formula; space group; system; theory; result
W3TaS4Se4; No. 6; Nb_{W} (site 3 of 3), substitution level 1/6; HSEsol; density of electronic states g(E) within roughly 0.4 eV on either side of the Fermi level 0.293 states/eV per atom
AgCo; No. 164; -; DFT-PBEsol; "density of electronic states g(E) within roughly 0.4 eV on either side of the Fermi level 0.698 states/eV per atom; spin polarization around the Fermi energy -55.52 %; maximum atom-resolved spin moment 1.788 μB"
AlB2-type TiB2; -; Zn_{Ti}, substitution level 1/8; DFT (r2SCAN); density of electronic states g(E) within roughly 0.4 eV on either side of the Fermi level 0.162 states/eV per atom
Al5Co2; No. 194; Mo_{Al} (next to 6 Al and 6 Co), substitution level 1/20; WC; density of electronic states g(E) within roughly 0.4 eV on either side of the Fermi level 0.380 states/eV per atom